crystal & symmetry & case & functional & remark & result \\
\hline
TiSiO$_4$ & P321 & - & MS2 & doubtful & directional harmonic mean hole mass ⟨1/m$_h$*⟩⁻¹ 2.331 mₑ \\
GeSi2 & P-3m1 & -2.4% uniaxial strain along [1-100] & rSCAN & - & directional harmonic mean hole mass ⟨1/m$_h$*⟩⁻¹ 0.178 mₑ; E(ε) − E(0) 6.350 meV atom⁻¹; longitudinal stress in uniaxial tension (+) or compression (−) -4.025 GPa \\
cubic BaTiO3 & Pm-3m & +2% biaxial strain in the (001) plane & DFT-PBEsol & doubtful & directional harmonic mean hole mass ⟨1/m$_h$*⟩⁻¹ 1.157 mₑ \\
BaAg2O2 & I41/amd & - & PW91 & doubtful: the differences between the cells may be largely numerical noise or rounding & directional harmonic mean hole mass ⟨1/m$_h$*⟩⁻¹ 0.687 mₑ \\